Computed values

Compound	Symmetry	Case	Method	Remark	Adsorption energy per O atom (against ½ O2, negative if bound, without zero-point energy) [eV]
Ag	Fm-3m	free-standing 1.19 nm thick (111) film, 5 atomic layers, with 6.9 O atoms/nm² adsorbed in an ordered layer on the top face	r2SCAN	not checked against measurements; magnetic here, unlike the bulk, perhaps spuriously	-0.09